First-principles data

Calculations on InAlO3 (R3m, No. 160) with r²SCAN (remark: doubtful) yield a ⟨dNN⟩ (In site, 3-fold coordination) of 2.209 Å.